Computed values

1. hydroxylated α-cristobalite SiO2(101) with 4.9 single silanols per nm², reaction O-Sn(NMe2)3* + H2O → O-Sn(NMe2)2(OH)* + HNMe2 (co-reactant's ligand exchange; following O-H* + Sn(NMe2)4 → O-Sn(NMe2)3* + HNMe2; the grafted Sn is bonded to one O of the surface), A = 1.63 nm² per surface cell: transition-state theory on ωB97M-V//r2SCAN+rVV10 with a CCSD(T) cluster correction (remark: r2SCAN+rVV10 missed its lab check on barriers; a barrierless path may exist; a lower path may exist; the products lie above the transition state) base-10 logarithm of the per-site rate (s⁻¹, per free site) of barrier crossing from the gas at 1 Torr and 200 °C 4.5, base-10 logarithm of the per-site rate (s⁻¹, per free site) of barrier crossing from the gas at 1 Torr and 300 °C 4.0, base-10 logarithm of the per-site rate (s⁻¹, per free site) of barrier crossing from the gas at 1 Torr and 400 °C 3.6, log₁₀ of the first-order rate constant for reaction from the adsorbed state, in s⁻¹, at 100 °C 7.2, log₁₀ of the first-order rate constant for reaction from the adsorbed state, in s⁻¹, at 200 °C 8.2, log₁₀ of the first-order rate constant for reaction from the adsorbed state, in s⁻¹, at 300 °C 8.8
2. H-terminated Si(001)-(2×1) apart from the reaction site, with one subsurface C atom directly below the reaction site, reaction Ge2H6(g) → GeH3* + GeH3* (dissociative adsorption) at the two atoms of one dimer (bare Si and bare Si), A = 2.36 nm² per surface cell: transition-state theory on HSE06-D3(BJ)//r2SCAN+rVV10 with a ωB97M-V cluster correction (remark: r2SCAN+rVV10 missed its lab check on barriers; a lower path may exist) base-10 logarithm of the per-site rate (s⁻¹, per free site) of barrier crossing from the gas at 1 Torr and 400 °C -0.4, base-10 logarithm of the per-site rate (s⁻¹, per free site) of barrier crossing from the gas at 1 Torr and 600 °C 0.0, base-10 logarithm of the per-site rate (s⁻¹, per free site) of barrier crossing from the gas at 1 Torr and 800 °C 0.3, base-10 logarithm of the per-site rate (s⁻¹, per free site) of barrier crossing from the gas at 1 Torr and 1000 °C 0.6, log₁₀ of the first-order rate constant for reaction from the adsorbed state, in s⁻¹, at 400 °C 6.1, log₁₀ of the first-order rate constant for reaction from the adsorbed state, in s⁻¹, at 600 °C 7.5